crystal & case & functional & remark & segregation energy at the most favourable site relative to the corresponding bulk MoSi₂ site, negative if bound [eV] \\
\hline
interstitial B at the (112)[1-10] symmetric tilt grain boundary in C11b MoSi2 & areal solute density 1.22 atoms/nm² & RPBE & not checked against measurements & -1.68 \\